Calculated properties

- TiNbMn (Imma): r2SCAN imaginary part of the interband dielectric function at 3 eV 21, imaginary part of the interband dielectric function at 5 eV 10